DFT results

formula  symmetry  system  theory  remark  highest phonon wavenumber at q = 0 (without LO–TO splitting) [cm⁻¹]
AgInS2  P3m1  on the lattice of AgInSe2  PET-OMAD-S (machine-learned potential)  without LO-TO splitting  294
AsPdRh  P4/nmm  -  HISS  without LO-TO splitting  302
BaBiPt2Sb  P21/m  -  PET-OMat-S (machine-learned potential)  without LO-TO splitting  162
Pd2PtW  I4/mmm  -  MACE-MPA-0 (machine-learned potential)  without LO-TO splitting  193
SnPt2O6  C2/m  -  SevenNet-l3i5+D3(BJ) (machine-learned potential)  without LO-TO splitting  581
CoGa3Ge2Sc3  P-62m  -  DFT-PBEsol  without LO-TO splitting  270
GeMn2Rh3  P63/mmc  -  DFT-PBEsol  not the ground state; without LO-TO splitting  364
Au2S2SeSi  Imm2  -  PET-OMAD-S (machine-learned potential)  without LO-TO splitting  506
BiPt16Zr  C2/m  -  PET-OMat-S (machine-learned potential)  without LO-TO splitting  186
hexagonal PdTe  -  -  DFT-r2SCAN  without LO-TO splitting  166
AsBaCdF  P4/nmm  [001] axis strained uniaxially by -1.5%  DFT-PBEsol  without LO-TO splitting  253
IrPdPt2Si4  Pm  -  PET-OMAD-S (machine-learned potential)  without LO-TO splitting  422
YAu3O6  C2/m  -  MACE-MPA-0+D3(BJ) (machine-learned potential)  without LO-TO splitting  628
Pd4NiAuIn6  I4/mmm  -  DFT-PBEsol  without LO-TO splitting  170
NSnZr3  Cmcm  -  MACE-MPA-0 (machine-learned potential)  without LO-TO splitting  405
Cd2O10P2U  C2/m  -  DFT-r2SCAN  without LO-TO splitting  1076